Computed values

amorphous Hf0.6B0.4O1.8 on 4H-SiC by dielectric-dependent PBE0 (remark: a learned potential made the glass) → calculated E$_g$,ins 7.011 eV
amorphous Y0.7Ga0.3O1.5 on InAs by dielectric-dependent PBE0 (remark: a learned potential made the glass; this method failed its lab check) → calculated E$_g$,ins 5.533 eV
amorphous Hf$_{0.7}$B$_{0.3}$O$_{1.85}$/4H-SiC by dielectric-dependent PBE0 (remark: a learned potential made the glass) → calculated E$_g$,ins 6.811 eV
amorphous Dy$_{0.7}$Hf$_{0.3}$O$_{1.2}$N$_{0.3}$/GaN by dielectric-dependent PBE0 (remark: a learned potential made the glass; 4f levels left out) → calculated E$_g$,ins 4.236 eV
amorphous LaTaO4 on GaN by dielectric-dependent PBE0 (remark: a learned potential made the glass) → calculated E$_g$,ins 5.796 eV
amorphous Si$_{0.2}$Ti$_{0.8}$O$_2$/single-layer MoS$_2$ by dielectric-dependent PBE0 (remark: a learned potential made the glass; this method failed its lab check) → calculated E$_g$,ins 5.257 eV
amorphous Sc$_{0.8}$Er$_{0.2}$O$_{1.5}$/Si by dielectric-dependent PBE0 (remark: a learned potential made the glass; this method failed its lab check; 4f levels left out) → calculated E$_g$,ins 5.958 eV
amorphous Nb2O5 on AlGaAs2 by dielectric-dependent PBE0 (remark: a learned potential made the glass; this method failed its lab check) → calculated E$_g$,ins 5.268 eV
amorphous Hf0.8Sc0.2O1.9 on InGaSb2 by dielectric-dependent PBE0 (remark: a learned potential made the glass; this method failed its lab check) → calculated E$_g$,ins 6.233 eV
amorphous Ca$_2$Ga$_2$O$_5$/Si by dielectric-dependent PBE0 (remark: a learned potential made the glass; this method failed its lab check) → calculated E$_g$,ins 5.321 eV
amorphous Zr$_{0.4}$Ti$_{0.6}$O$_2$/GaN by dielectric-dependent PBE0 (remark: a learned potential made the glass) → calculated E$_g$,ins 4.969 eV
amorphous B$_{0.7}$La$_{0.3}$O$_{1.09}$N$_{0.27}$/GaN by dielectric-dependent PBE0 (remark: a learned potential made the glass) → calculated E$_g$,ins 6.359 eV
amorphous Y$_{0.6}$Dy$_{0.4}$O$_{1.29}$N$_{0.14}$/GaN by dielectric-dependent PBE0 (remark: a learned potential made the glass; 4f levels left out) → calculated E$_g$,ins 4.084 eV
amorphous HfMgO3 on monolayer WSe2 by dielectric-dependent PBE0 (remark: a learned potential made the glass; this method failed its lab check) → calculated E$_g$,ins 6.166 eV
amorphous BeO/single-layer MoS$_2$ by dielectric-dependent PBE0 (remark: a learned potential made the glass; this method failed its lab check) → calculated E$_g$,ins 8.335 eV
amorphous Zr$_{0.9}$Si$_{0.1}$O$_{1.22}$N$_{0.52}$/single-layer MoS$_2$ by dielectric-dependent PBE0 (remark: a learned potential made the glass; this method failed its lab check) → calculated E$_g$,ins 4.060 eV
amorphous AlTaO$_4$/GaAs by dielectric-dependent PBE0 (remark: a learned potential made the glass; this method failed its lab check) → calculated E$_g$,ins 6.361 eV
amorphous Mg$_{0.7}$P$_{0.3}$O$_{1.45}$/4H-SiC by dielectric-dependent PBE0 (remark: a learned potential made the glass) → calculated E$_g$,ins 7.620 eV
amorphous P$_{0.9}$Nb$_{0.1}$O$_{2.5}$/single-layer MoSe$_2$ by dielectric-dependent PBE0 (remark: a learned potential made the glass; this method failed its lab check) → calculated E$_g$,ins 8.629 eV
amorphous Mg$_2$Ta$_2$O$_7$/GaN by dielectric-dependent PBE0 (remark: a learned potential made the glass) → calculated E$_g$,ins 6.292 eV
amorphous LuN$_{0.27}$O$_{1.09}$/4H-SiC by dielectric-dependent PBE0 (remark: a learned potential made the glass) → calculated E$_g$,ins 3.771 eV
amorphous Mg0.6Ti0.4O1.4 on Si by dielectric-dependent PBE0 (remark: a learned potential made the glass; this method failed its lab check) → calculated E$_g$,ins 5.853 eV
amorphous InPO$_4$/GaN by dielectric-dependent PBE0 (remark: a learned potential made the glass) → calculated E$_g$,ins 5.993 eV
amorphous Sr$_{0.7}$Si$_{0.3}$O$_{1.3}$/4H-SiC by dielectric-dependent PBE0 (remark: a learned potential made the glass) → calculated E$_g$,ins 5.764 eV
amorphous Al$_{0.8}$Si$_{0.2}$O$_{1.6}$/Si by dielectric-dependent PBE0 (remark: a learned potential made the glass; this method failed its lab check) → calculated E$_g$,ins 7.534 eV
amorphous Si$_{0.9}$Al$_{0.1}$O$_{1.95}$/InGaAs$_2$ by dielectric-dependent PBE0 (remark: a learned potential made the glass; this method failed its lab check) → calculated E$_g$,ins 9.317 eV
amorphous TaN$_{0.45}$O$_{1.82}$/4H-SiC by dielectric-dependent PBE0 (remark: a learned potential made the glass) → calculated E$_g$,ins 4.175 eV
amorphous SiN$_{0.8}$O$_{0.8}$/InGaP$_2$ by dielectric-dependent PBE0 (remark: a learned potential made the glass; this method failed its lab check) → calculated E$_g$,ins 6.428 eV
amorphous Ti0.6Si0.4O1.71N0.19 on 4H-SiC by dielectric-dependent PBE0 (remark: a learned potential made the glass) → calculated E$_g$,ins 5.242 eV
amorphous ZrO$_2$/3C-SiC by dielectric-dependent PBE0 (remark: a learned potential made the glass; this method failed its lab check) → calculated E$_g$,ins 5.448 eV
amorphous ScTaO4 on Si by dielectric-dependent PBE0 (remark: a learned potential made the glass; this method failed its lab check) → calculated E$_g$,ins 5.743 eV
amorphous Nb0.9Al0.1O2.4 on Ge by dielectric-dependent PBE0 (remark: a learned potential made the glass; this method failed its lab check) → calculated E$_g$,ins 5.354 eV